| formula | symmetry | case | theory | remark | result | experimental value |
|---|---|---|---|---|---|---|
| orthorhombic iridium(III) oxide | Imma | - | r2SCAN | - | net magnetic moment μ 0.00 μB per atom | - |
| monoclinic O5Pb2Ti | Pc | - | r2SCAN+rVV10 | - | volume 12.8 Å³ per atom | - |
| monoclinic manganese thiochromite | C2/m | - | HSE06 | - | computed minimum direct band gap 1.94 eV | - |
| BeCN2 | I-42d | - | r2SCAN+rVV10 | - | volume 9.3 Å³ per atom | - |
| rock-salt CaSe | Fm-3m | - | diffusion Monte Carlo on cohesion (with LDA's fixed nodes, against r2SCAN) | - | ΔE_coh (DMC − DFT) -0.08 eV/atom | - |
| TaAu2 | I4/mmm | - | r2SCAN | - | volumetric mass density 18.13 g cm⁻³; decomposition energy ΔE_d (compound minus competing phases) 6 meV/atom; E_coh per atom 5.03 eV/atom; DOS at the Fermi level 0.41 per eV per atom | - |
| tetragonal O5SbW | I-4m2 | - | r2SCAN+rVV10 | - | volumetric mass density 6.11 g cm⁻³; decomposition energy ΔE_d (compound minus competing phases) 219 meV/atom; E_coh per atom 5.42 eV/atom; DOS at the Fermi level 0.08 per eV per atom | - |
| cubic CuF6Tl | Fm-3m | - | r2SCAN | - | formation enthalpy -1.76 eV/atom | - |
| tetragonal niobium dioxide | P42/n | - | r2SCANh | - | computed E_g 1.57 eV | NbO2 (I41/a): band gap = 0.88 eV |
| orthorhombic AgAl2Cr | Pmm2 | - | r2SCAN | - | maximum local magnetic moment 3.28 μB; magnetisation μ_0M 0.01 T; magnitude of the spin polarisation of the Fermi-level density of states 5 %; energy change from FM to the most stable non-FM ordering -180 meV per magnetic atom | - |
| MoMnRh6 | P-6m2 | double counting: fixed, bands: r2scan, kelvin: 600 | r2SCAN+DMFT at 600 K with a fixed double counting | - | magnetic-ion character at the poorer band edge in DMFT, set to 0 if gapless or if a wide band determines the gap 0.00 % | - |
| trigonal CoSb2Te5 | P3 | - | r2SCAN+rVV10 | the magnetic order is undecided | maximum local magnetic moment 1.77 μB; magnetisation μ_0M 0.02 T; magnitude of the spin polarisation of the Fermi-level density of states 8 %; energy change from FM to the most stable non-FM ordering 0.0 meV per magnetic atom | - |
| trigonal Ba4LiMnO12TeW | P3m1 | - | r2SCAN+U | - | volume 13.8 Å³ per atom | - |
| RuSi2O6 | P21 | - | r2SCAN | - | volumetric mass density 3.92 g cm⁻³; decomposition energy ΔE_d (compound minus competing phases) 61 meV/atom; E_coh per atom 5.98 eV/atom; DOS at the Fermi level 0.07 per eV per atom | - |
| monoclinic PtS2Sn | Pc | - | r2SCAN+rVV10 | - | volume 21.3 Å³ per atom | - |
| orthorhombic Ag3LaZn5 | Pnma | without spin polarization | r2SCAN | - | computed E_g 0.00 eV | - |
| rhombohedral CMn3Sb | R-3m | - | r2SCAN | - | decomposition energy ΔE_d (compound minus competing phases) 51 meV/atom; DOS at the Fermi level 0.50 per eV per atom | - |
| SrZnAl2S5 | P21212 | - | r2SCAN | - | net magnetic moment μ 0.00 μB per atom | - |
| Ni2MoSe5 | P312 | - | r2SCAN+rVV10 | - | volume 19.2 Å³ per atom | - |
| triclinic Cd4CuO5 | P-1 | - | r2SCAN+U | - | net magnetic moment μ 0.00 μB per atom | - |
| orthorhombic FNiSe5Si2 | Cmmm | - | r2SCAN+rVV10 | - | formation enthalpy -0.67 eV/atom | - |
| orthorhombic InN2Y | Pnma | - | r2SCAN | - | volume 13.8 Å³ per atom | - |
| rhombohedral As2S2Sr5 | R-3m | - | r2SCAN | - | volume 31.4 Å³ per atom | - |
| Fe3Ge | Pm-3m | - | r2SCAN+rVV10 | - | formation enthalpy -0.09 eV/atom | - |
| Y2Cu5Bi | P-6m2 | - | r2SCAN | - | net magnetic moment μ 0.00 μB per atom | - |
| orthorhombic NbRuS4 | Imm2 | - | r2SCAN+rVV10 | - | volumetric mass density 4.84 g cm⁻³; decomposition energy ΔE_d (compound minus competing phases) 128 meV/atom; E_coh per atom 5.15 eV/atom; DOS at the Fermi level 0.03 per eV per atom | - |
| tetragonal AsCs3F7 | P4/mbm | - | r2SCAN+rVV10 | - | volumetric mass density 4.63 g cm⁻³; decomposition energy ΔE_d (compound minus competing phases) 64 meV/atom; E_coh per atom 3.77 eV/atom | - |
| Mg5Se3 | P4/nmm | - | r2SCAN+rVV10 | - | net magnetic moment μ 0.00 μB per atom | - |
| theta-Al2O3 | C2/m | - | r2SCAN+U | - | formation enthalpy -3.38 eV/atom | Al2O3 (corundum, R-3c): formation enthalpy = -1675.7 kJ/mol, or -3.4735 eV/atom (298 K, calorimetry) |
| hexagonal CrSbTb6Te | P-6 | - | r2SCAN | - | incompressibility 57 GPa | - |
| tetragonal O4OsPb2 | P42/mbc | - | r2SCAN | - | formation enthalpy -1.14 eV/atom | - |
| tetragonal Be5Co3Pd4 | P4/mmm | double counting: fixed, bands: r2scan, kelvin: 600 | r2SCAN+DMFT at 600 K with a fixed double counting | - | magnetic-ion character at the poorer band edge in DMFT, set to 0 if gapless or if a wide band determines the gap 0.00 % | - |